With DFT (r2SCAN), we obtain for the fcc Cu(111) junction with an N areal density of 12 × 10¹⁸ m⁻² between the two Cu leads (listed from the bottom up, close-packed rows parallel, the two leads twinned) (remark: an idealized interface; a lower structure may exist) a net Bader charge per unit area of the N of -16.0 e/nm².

Calculations on the bcc Mo(110) / 7.5 N atoms per nm² / CsCl-type NiAl(110) junction (listed from the bottom up, matched at 9:6 surface cells, strained by up to 2.5%, each crystal's close-packed rows turned from the last one's by 16°) with DFT (r2SCAN) (remark: an idealized interface; a lower structure may exist) yield a net Bader charge per unit area of the N of -11.4 e/nm².

Calculations on the hcp Ru(0001) / 7.1 N atoms per nm² / fcc Rh(111) junction (listed from the bottom up, strained by up to 0.3%, close-packed rows parallel) with DFT (r2SCAN) (remark: an idealized interface) yield a net Bader charge per unit area of the N of -6.4 e/nm².

With DFT (r2SCAN), we obtain for the hcp Ru(0001) / 7.3 N atoms per nm² / CsCl-type NiAl(110) junction (listed from the bottom up, matched at 13:7 surface cells, strained by up to 1.1%, close-packed rows parallel) (remark: an idealized interface; a lower structure may exist) a net Bader charge per unit area of the N of -13.4 e/nm².

Calculations on the L12-Al₃Sc(111)/N (8.1 nm⁻²)/L12-Al₃Sc(111) stack (listed from the bottom up, close-packed rows parallel, the two leads aligned) with DFT (r2SCAN) (remark: an idealized interface; a lower structure may exist) yield a net Bader charge per unit area of the N of -20.7 e/nm².

With DFT (r2SCAN), we obtain for the (111)-oriented CoSi₂–N–CoSi₂ sandwich with Si-terminated CaF2-structure leads and 11.4 interlayer atoms per nm² (listed from the bottom up, close-packed rows parallel, the two leads twinned) (remark: an idealized interface; a lower structure may exist) a net Bader charge per unit area of the N of -26.8 e/nm².

With DFT (r2SCAN), we obtain for the W-W contact between bcc (001) faces with interfacial N at 8.3 at/nm² (listed from the bottom up, close-packed rows parallel) (remark: an idealized interface) a net Bader charge per unit area of the N of -12.5 e/nm².

Calculations on the CsCl-type NiAl(110) / 6.9 N atoms per nm² / CsCl-type NiAl(110) junction (listed from the bottom up, close-packed rows parallel) with DFT (r2SCAN) (remark: an idealized interface; a lower structure may exist) yield a net Bader charge per unit area of the N of -15.6 e/nm².

Calculations on the fcc Rh(111) junction with an N areal density of 3.6 × 10¹⁸ m⁻² between the two Rh leads (listed from the bottom up, close-packed rows parallel, the two leads aligned) with DFT (r2SCAN) (remark: an idealized interface) yield a net Bader charge per unit area of the N of -3.2 e/nm².